Simulation summary

According to MACE-MPA-0 (machine-learned potential), MoCu4 in R-3m (remark: without LO-TO splitting) has a top optical phonon of 229 cm⁻¹.
At the PBEsol level, Al4NP2As in No. 25 (remark: without LO-TO splitting) shows a top optical phonon of 514 cm⁻¹.
According to PET-OMAD-S (machine-learned potential), CuAuCdSiTe4 in No. 82 (remark: without LO-TO splitting) has a top optical phonon of 336 cm⁻¹.
At the r²SCAN level, Ir3PtAl4 in No. 47 (remark: without LO-TO splitting) shows a top optical phonon of 344 cm⁻¹.
At the PET-MAD-S 1.6 (machine-learned potential) level, γ′-TaCo3 (remark: without LO-TO splitting) shows a top optical phonon of 262 cm⁻¹.
According to PBEsol, MgPd5As in P4/mmm (remark: without LO-TO splitting) has a top optical phonon of 257 cm⁻¹.
According to HSEsol, SrPdH4 in Immm (+3% shear strain between [001] and [100]) (remark: without LO-TO splitting) has a top optical phonon of 1989 cm⁻¹.
At the r²SCAN level, ordered BeMg0.5Cd0.5Se2 in No. 82 (remark: without LO-TO splitting) shows a top optical phonon of 494 cm⁻¹.